1. rhombohedral NiTlRb2F6 (#148): r2SCAN+U mean Bader basin volume (Rb) 25.2 Å³, mean Bader basin volume (Tl) 20.0 Å³, mean Bader basin volume (Ni) 8.9 Å³, mean Bader basin volume (F) 14.9 Å³
2. tetragonal ULiF5 (#88): r2SCAN+U mean Bader basin volume (Li) 2.9 Å³, mean Bader basin volume (U) 15.2 Å³, mean Bader basin volume (F) 13.6 Å³
3. triclinic C8H12Br2N5ORe (#2): r2SCAN+rVV10 mean Bader basin volume (Re) 13.0 Å³, mean Bader basin volume (C) 10.2 Å³, mean Bader basin volume (O) 16.2 Å³, mean Bader basin volume (N) 17.0 Å³, mean Bader basin volume (H) 6.2 Å³, mean Bader basin volume (Br) 38.9 Å³
4. tetragonal CuRu2Zr3 (#123): r2SCAN mean Bader basin volume (Zr) 13.8 Å³, mean Bader basin volume (Ru) 21.9 Å³, mean Bader basin volume (Cu) 18.6 Å³